{"formula": "MgLaNi2Si2", "sg": "P-3m1", "case": "neutral Mg_{La}, 24 atoms per supercell, pure elements as reference", "xc": "r2SCAN+SOC", "remark": "doubtful: it includes the strain energy of another functional's geometry", "formation energy [eV]": 2.62}